| Compound | Case | Method | Remark | Result |
|---|---|---|---|---|
| low-density a-InGaZnO$_4$ model with ρ = 4.75 g·cm⁻³ | In atom (bonded to 5 O at 2.04 to 2.32 Å), defect-free, melt-quenched sample 4 | r2SCAN with semicore states | such values missed their lab check, which had only other elements; a learned potential made the glass; the sign means little, as η is near 1 | quadrupole coupling C_Q of ¹¹⁵In -327 MHz |
| the aqueous conversion of [Co(C2H8N2)(H2O)4]³⁺ (octahedral, singlet, ligand bound by 2 amine N) to [Co(C2H8N2)(H2O)5]³⁺ (octahedral, quintet, ligand bound by 1 amine N) | balanced by liquid water; ligand, in any protonation state: ethylenediamine | ωB97M-V/SMD//B3LYP-D4 with no outer waters | not checked against measurements | standard Gibbs energy change at 25 °C 48.8 kJ/mol |
| SiH2(NEt2)2 adsorbed on bare cubic TaN(100), distorted | coverage 0.65 per nm², intact | r2SCAN+rVV10 | this method missed its lab check; the thin slab distorts; the surface is metastable, as it has a lower form | adsorption energy (negative if bound) -3.00 eV |
| Si | carbon at an interstitial site neighboring a gallium substitutional, charge 0, spin 1/2, about C2v symmetry, nucleus: Si with 4 Si at 2.35 to 2.36 Å, 8.95 Å from the atom with the most spin, mean of 4 alike | hybrid DFT (HSE06) | - | net spin on the atom (in its Voronoi cell) 0.003 electrons |
| uncovered (111) face of iridium | O atom (bonded to H and C, and to Ir of the surface) of intact adsorbed CF3COOH, adsorbed at an areal density of 0.98/nm² | RPBE ΔSCF on r2SCAN+rVV10 geometries | its lab check passed, but had no case like this | core-level O 1s binding energy (from the Fermi level, calibrated to one measured line) 532.28 eV |
| polar orthorhombic (Pca21) Hf0.5Zr0.5O2 with La on 6.25% of the cation sites, Si on 3.12% of the cation sites and compensating vacancies on 1.56% of the O sites | stress-free, one quasi-random Zr15Hf14La2SiO63 cell, single domain, axis 1 the long one and 3 along the polarization as counted from fluorite | DFT-PBEsol | not checked against measurements | elastic constant C44 73 GPa; elastic constant C55 64 GPa; elastic constant C66 99 GPa |
| AlCl3 adsorbed on a bare RuAl(110) slab | coverage 1.00 per nm², reacted: split into AlCl2 (on Ru) and Cl (on Al and Ru), 1 Al-Cl bond opened | r2SCAN+rVV10 | this method missed its lab check; counts from the monomer, though the vapour can be largely dimers; other products may be lower | reactive adsorption energy from the gas (negative if exothermic) -2.69 eV |
| 4H-SiC | niobium-on-silicon substitution, Wyckoff 2a site, 4-fold coordinated by C, mean neighbour distance 1.88 Å | DFT (r2SCAN) | the spin is unsure | unpaired electrons (charge +1) 0.0; unpaired electrons (charge 0) 1; unpaired electrons (charge -1) 2; local moment on the Nb atom (charge 0, in its PAW sphere) 0.64 μB; local moment on the Nb atom (charge -1, in its PAW sphere) 1.15 μB |